DFT results

Calculations on an O atom (bonded to 2 In and 2 Zn; 3.14 Å from the defect) at interstitial H (charge +1; as a hydroxyl; nearest metals Ga at 2.4 Å, In at 2.4 Å, In at 2.7 Å, Zn at 2.8 Å and Zn at 3.0 Å) in amorphous 2:1:2 indium-gallium-zinc oxide with HSE06 on r2SCAN geometries (remark: such values missed their lab check; a learned potential made the glass) yield a quadrupole coupling C_Q of ¹⁷O of 3.67 MHz.

Calculations on NH$_2$N/Rh(111) with rev-vdW-DF2 yield a shortest bond from adsorbate N to surface Rh of 1.98 Å, a N-N bond length within the adsorbate of 1.36 Å and a N-H bond length within the adsorbate of 1.02 Å.

With r2SCAN, we obtain for a Zn atom (bonded to 4 O; 3.46 Å from the defect) at an O vacancy holding two H (charge 0; as two H on metals; the missing O was bonded to 2 In and 2 Zn; nearest metals In at 2.1 Å, Zn at 2.2 Å, Zn at 2.3 Å, In at 2.3 Å and Zn at 3.3 Å) in amorphous oxide of In and Zn in the atomic ratio 2:1 (remark: such values missed their lab check; a learned potential made the glass) a quadrupole coupling C_Q of ⁶⁷Zn of 38.5 MHz and a field-gradient asymmetry η of 0.21.

Calculations on the gas-phase reaction Ru(C2H5)Cp(CO)2 + cyclo[OSiH2OSiH2OSiH2] → Ru(OSiH2OSiH2OSiH2CH2CH3)Cp(CO)2 (second reactant: a molecular model of a siloxane ring of three Si; surface modeled: silica) with transition-state theory with Eckart tunneling on ωB97M-V//ωB97X-D3(BJ) (remark: not checked against measurements; part of the path wasn't followed, so the barrier may be higher) yield a log10 of the rate constant in cm³ molecule⁻¹ s⁻¹ (100 °C, high-pressure limit) of -49.2, a log10 of the rate constant in cm³ molecule⁻¹ s⁻¹ (200 °C, high-pressure limit) of -42.1, a log10 of the rate constant in cm³ molecule⁻¹ s⁻¹ (300 °C, high-pressure limit) of -37.5 and a log10 of the rate constant in cm³ molecule⁻¹ s⁻¹ (400 °C, high-pressure limit) of -34.2.

Calculations on the etch step (*N)2SiF2 + HF(g) → (*N)SiF3 + *NH (HF breaking the Si-N back bond; once the site has reacted with 1 HF) on amorphous Si$_3$N$_4$ surface terminated with 4.3 NH$_2$ and 4.3 NH per nm² (at the silicon atom that originally has 1.59 and 1.61 Å Si-F bonds and 1.73 and 1.75 Å Si-N bonds, losing the 1.73 Å bond, 1.16 nm² per cell) with r2SCAN+rVV10 (remark: its edge-sharing tetrahedra may be unusually reactive; one patch of a glass that a learned potential made; one site of one small amorphous model; the surface is metastable, as it has a lower form) yield a change in the cell's outward dipole (with the products adsorbed, from the surface before the step) of 0.02 e Å.

Calculations on an O atom (bonded to 1 In, 1 Ga and 2 Zn; 2.70 Å from the defect) at interstitial H (charge -1; as H on metal; nearest metals Zn at 1.6 Å, In at 2.1 Å, Zn at 2.1 Å, Ga at 3.0 Å and In at 3.2 Å) in InGaZnO$_4$ (amorphous, low density, 4.75 g/cm³) with r2SCAN (remark: not checked against measurements; a learned potential made the glass; usually not the lowest form at this charge; without the cell's charged background, about 0.2 eV higher per unit of positive charge; with the core hole its sign may differ) yield an initial-state O 1s binding-energy shift (relative to its element's mean in the defect-free film) of 0.04 eV and an initial-state O 1s binding-energy shift (relative to the same atom without the defect) of -0.29 eV.

With PBEsol, we obtain for the C interstitial at the ($\bar{5}$ $\bar{3}$ 4)/($\bar{3}$ 2 1) asymmetric GB (31°) of θ-CuAl$_2$ (ML-potential energy ranking 68 of 95 (1 = lowest energy), solute loading 0.91 atoms per nm²) (remark: not checked against measurements; it moved off that site as it relaxed) a segregation energy from its most stable site in bulk CuAl2 (negative if bound) of -0.15 eV.

With PBE0-D3(BJ)//ωB97X-D3(BJ), we obtain for cleavage of the GeO(OH)–OH bond in gas-phase GeO(OH)$_2$ (remark: not checked against measurements) a bond dissociation energy at 0 K of 3.73 eV.

Calculations on an O atom (bonded to 1 Si at 1.63 Å and 2 Hf at 2.08 to 2.22 Å; 4.7 Å from the defect's centre; 1.0 Å into the amorphous HfO2 from the interface) at an O vacancy (charge -2; 3.1 Å into the amorphous SiO2 from the interface) in a stack of amorphous HfO$_2$/amorphous SiO$_2$ heterostructure with PBEsol ΔSCF on HSE06 geometries (remark: atoms' shifts narrowly missed their lab check; one small model of the interface) yield a core-level O 1s binding-energy shift (relative to the mean line inside the amorphous HfO2 without the defect) of 0.26 eV, an initial-state part of the O 1s shift (relative to the mean line inside the amorphous HfO2 without the defect) of -0.26 eV and a final-state (screening) part of the O 1s shift (relative to the mean line inside the amorphous HfO2 without the defect) of 0.52 eV.

With r2SCAN, we obtain for a Cr-for-Ga substitution in CuAu-I GaAlAs$_2$ (chemically ordered alloy) a unpaired electrons (charge +1) of 2, a unpaired electrons (charge 0) of 3, a unpaired electrons (charge -1) of 4, a unpaired electrons (charge -2) of 5, a local moment on the Cr atom (charge +1, in its PAW sphere) of 2.63 μB and a local moment on the Cr atom (charge 0, in its PAW sphere) of 2.99 μB.

With r2SCAN, we obtain for a Zn atom (bonded to 4 O at 1.89 to 2.06 Å) in amorphous oxide of Ga and Zn in the atomic ratio 2:1 (defect-free, melt-quenched sample 2) (remark: such values missed their lab check; a learned potential made the glass) a quadrupole coupling C_Q of ⁶⁷Zn of 23.3 MHz and a field-gradient asymmetry η of 0.85.

With rev-vdW-DF2, we obtain for sulfur substituted for one titanium atom lying 4.2 Å beneath the aluminum-terminated (110) surface of gamma TiAl (indexed on the four-atom unit cell) a height of S above the clean surface's top atoms of -4.21 Å, a displacement of S from the lattice site of 0.06 Å, a distance from S to the nearest Ti of 2.43 Å, a distance from S to the nearest Al of 2.89 Å, a Bader charge of S of -1.37 e and a largest displacement of a host atom of 0.44 Å.

Calculations on AlN (wurtzite), Mg content 4.17% and Hf content 4.17% of cation sites (zero stress, one Al$_{44}$Mg$_2$Hf$_2$N$_{48}$ special quasirandom structure (SQS)) with r2SCAN (remark: the same calculation in r2SCAN+rVV10 missed its lab check) yield an electromechanical coupling kt² of 8.4 %.

With HSE06, we obtain for near-interfacial V_O in an amorphous HfO$_2$/InGaZn$_4$O$_7$ bilayer, both layers amorphous (6.7 Å into the amorphous InGaZn4O7 from interface 1, total charge +2, reaction: H in the O vacancy + H on a nearby anion → the vacancy + H2) (remark: one path at one site in one model; the reactants have a lower arrangement; not checked against measurements) a forward barrier of 0.55 eV and a reaction energy (final less initial state) of 0.15 eV.

With LDA, we obtain for TiO$_2$:Al (rutile, 2 Al_Ti + 1 V_O in 8 f.u.) (lowest arrangement found, (101) film strained 50% of the way to the lattice of SnO2, space group P1, the ideal rutile cell's axes, single domain at 0 K and fixed strain) (remark: the same calculation in r2SCAN+rVV10 missed its lab check; the cell is polar, so this may be a frozen ferroelectric's response; undoped rutile TiO2 comes out much too soft) a mean static permittivity of 48.8, a static permittivity normal to the film of 65.9, a static permittivity along a of 28.6, a static permittivity along b of 29.5 and a static permittivity along c of 88.3.

With ωB97X-D3(BJ), we obtain for gaseous Ga(NMe2)⁺ (doublet, cation of: (dimethylamido)gallium) a Hirshfeld charge on the Ga atom of 0.61 e, a Hirshfeld charge on the dimethylamido ligand of 0.39 e, a Hirshfeld spin population on the Ga atom of 0.03 and a Hirshfeld spin population on the dimethylamido ligand of 0.97.

Calculations on Sn(NMe2)4 adsorbed on α-cristobalite SiO2(101) with 2.4 OSiMe3 and 2.4 OH per nm² (coverage 0.61 per nm², reacted: split into SnC4H12N2 (unbound), C2H6N (on Si) and C3H9N (with CH3 from the surface, unbound), 2 Sn-N bonds opened) with ωB97M-V//r2SCAN+rVV10 (remark: not checked against measurements; one of several forms of this termination; other products may be lower) yield a reactive adsorption energy from the gas (negative if exothermic) of -1.60 eV.

With ωB97M-V//ωB97X-D3(BJ), we obtain for the encounter complex for gas-phase conversion of IrF$_6$ and Si$_2$H$_6$ into IrHF$_5$ and SiH$_3$SiH$_2$F by ligand exchange (total spin 3/2) (remark: not checked against measurements; strong spin-orbit coupling is left out) an enthalpy at 298 K relative to the separated reactants of -83.0 kJ/mol.

With r2SCAN, we obtain for GaN in P63mc (wurtzite structure, in biaxial tension in (11-20), equal strains in the plane, free along its normal) a mean in-plane true stress (at 12% biaxial strain) of 33.0 GPa.

Calculations on IrO$_3$/Ir(211) with RPBE//rev-vdW-DF2 (remark: the same calculation in rev-vdW-DF2 missed its lab check on binding energies) yield a harmonic free energy of adsorption at 10 Pa (200 °C) of -1.56 eV, a harmonic free energy of adsorption at 10 Pa (300 °C) of -1.27 eV and a harmonic free energy of adsorption at 10 Pa (400 °C) of -0.99 eV.

With optB88-vdW//rev-vdW-DF2, we obtain for the reaction Ru(EtCp)* + O* → Ru(cyclo[C(CH2CH3)CCHCHCH])* + OH* on Ru(10-15) (remark: this method puts whole depositions too far uphill) a reaction energy (each species adsorbed separately) of 0.56 eV.

Calculations on water-induced In–N bond scission in aqueous In(OH)$_2$(H$_2$O)-NHIn(OH)$_2$(H$_2$O) (a molecular model of InN) (3 extra explicit H2O, pure water, hydrolysis reaction) with B3LYP-D4/C-PCM (remark: this method missed its lab check; the metal has fewer neighbors than in many solids, so may react far more easily than its film; the metal may hold too few waters; ωB97M-V's barriers on metals are below measured ones; forms with a further bridge, which can be much lower, were left out) yield a Gibbs energy rise at 25 °C (between the two points that set ωB97M-V's barrier) of 58.0 kJ/mol.

With scalar-relativistic r2SCAN, we obtain for an isolated pair of neutral Hf and Bi atoms (lowest electronic state found) an energy of the next electron configuration found above the lowest (2.2 Å apart) of 0.50 eV and an energy of the next electron configuration found above the lowest (2.4 Å apart) of 0.48 eV.

With B2GP-PLYP-D3(BJ)//ωB97X-D3(BJ), we obtain for the gas-phase dissociative ionization e⁻ + TaF5(NHMe2) → TaF5 + HNMe2⁺ + 2 e⁻ (remark: not checked against measurements) a thermochemical threshold energy at 0 K of 9.77 eV.

With r2SCAN ΔSCF on HSE06 geometries, we obtain for a C atom (bonded to 1 C at 1.60 Å and 3 Si at 1.88 to 1.92 Å; 1.2 Å from the defect's centre; 1.3 Å into the 4H-SiC from the interface at the Si face (0001) of 4H-SiC) at a regular C-C bond with added H (charge -1; 0.5 Å into the 4H-SiC from the interface at the Si face (0001) of 4H-SiC) in a stack of SiO2 on the polar faces of 4H-SiC (model 4) (remark: atoms' shifts narrowly missed their lab check; one small model of the interface; the named bond stays whole, and another breaks) a core-level C 1s binding-energy shift (relative to the same atom without the defect) of -0.66 eV.

Calculations on alpha-Ti$_3$AlC$_2$ (structure optimized with r2SCAN) with r2SCAN yield a mean Fermi velocity of 4.48 ×10⁵ m/s.

Calculations on bulk Si (Fd-3m) containing Sn_Si defects at a site fraction of 0.463% (2.3×10²⁰ cm⁻³) (neutral dopants in a periodic supercell, undoped r2SCAN lattice parameters, without SOC) with TASK on r2SCAN geometries (remark: not checked against measurements) yield a shift of the valence band edge on doping (aligned at the host's cores) of 0.011 eV, a spectral weight kept by the valence band edge of 99 %, a share of the valence band edge on Sn of 1.4 %, a shift of the conduction band edge on doping (aligned at the host's cores) of 0.000 eV, a spectral weight kept by the conduction band edge of 100 % and a share of the conduction band edge on Sn of 0.7 %.

Calculations on Ce impurity replacing Hf at the 180° DW on (100) in the polar o-phase (Pca2_1) of Hf$_{0.5}$Zr$_{0.5}$O$_2$ (with the tetragonal pattern reversed and the polar layers in register, cations ordered in planes that alternate along c, charge 0, defect at (0, 0, 0) of the non-polar parent's cell, one defect per 51 Å² of wall) with HSE06 on r2SCAN+rVV10 geometries (remark: not checked against measurements; the wall slides freely from some places) yield a binding energy to the wall (positive if they attract) of 0.245 eV.

With scalar-relativistic Hartree-Fock, we obtain for a pair of neutral S and Cs atoms in vacuum (lowest-energy state found, zero impact parameter, as a function of c.m. collision energy) (remark: not checked against measurements) a distance of closest approach (at 1 eV) of 2.211 Å, a distance of closest approach (at 3 eV) of 2.049 Å, a distance of closest approach (at 10 eV) of 1.763 Å, a distance of closest approach (at 30 eV) of 1.469 Å, a distance of closest approach (at 100 eV) of 1.154 Å and a distance of closest approach (at 300 eV) of 0.853 Å.

Calculations on hydrogen outdiffusion at the palladium (100) surface (H_sub → H_ads at 1.6 atoms nm⁻², minimum-energy sites, subsurface site taken within the first 2.15 Å) with r2SCAN+rVV10 on rescaled rev-vdW-DF2 geometries yield an overall barrier (without zero-point energy) of 0.03 eV.

Calculations on the cleavage of the Si-Si bond in the Si model cluster Si(SiH$_3$)(OH)$_2$-SiH$_3$ by HO$_2$⁻ in aqueous solution with retention of the anion's O-O bond (explicit solvation by 3 further H2O, 1 mol dm⁻³ etchant, by an associative mechanism) with ωB97M-V/SMD//B3LYP-D4 (remark: this method missed its lab check; the change with temperature is unreliable) yield a Gibbs energy barrier at 80 °C (largest rise from the reactants or any minimum reached first) of 25.9 kJ/mol and a log10 of the Eyring rate per bond in s⁻¹ (80 °C, 1 mol/L of etchant) of 9.0.

Calculations on the gas-phase ion-pair formation e⁻ + InMe2(OiPr) → InMe(OiPr)⁺ + CH3⁻ + e⁻ with PBE0-D3(BJ)//ωB97X-D3(BJ) (remark: not checked against measurements) yield a thermochemical threshold energy at 0 K of 8.94 eV.